Calculated properties

PBEsol run on W2Co3Ni3 (R32) finished: near-Fermi-level density of states (DOS, window half-width ≈ 0.4 eV) = 0.881 states/eV per atom
PBEsol run on Hf4GeC2P (P-6m2) finished: near-Fermi-level density of states (DOS, window half-width ≈ 0.2 eV) = 0.322 states/eV per atom, isotropic shear modulus μ (Hill approximation) = 116.8 GPa, VRH Young's modulus = 287.0 GPa, C11 = 307.0 GPa, C12 = 89.22 GPa, C13 = 119.4 GPa
r2SCAN run on MgLa2Ni4Ge3 (P-4m2), neutral native Ge interstitial, supercell of 30 atoms (remark: doubtful: a label or description may not fit the structure that was computed) finished: near-Fermi-level density of states (DOS, window half-width ≈ 0.4 eV) = 0.593 states/eV per atom
r2SCAN+rVV10 run on CaPd4In2 (P42/mnm), (100) surface, 11.7 Å film finished: near-Fermi-level density of states (DOS, window half-width ≈ 0.2 eV) = 0.382 states/eV per atom